Zn2SiO4 [I-42m, no. 121]; BEEF-vdW; bulk modulus B 100 GPa
Cs2PdTeSe [Pmc2_1, no. 26]; HISS; bulk modulus B 25 GPa